crystal, symmetry, method, polycrystalline longitudinal sound velocity [km/s], S-wave velocity of the polycrystalline material [km/s], θ_D from the mean sound velocity [K]
BeNi, Pm-3m, PET-OMat-S (machine-learned potential), 6.872, 3.696, 594.6
Pb3Th, Pm-3m, DFT-PBEsol, 2.803, 1.364, 149.7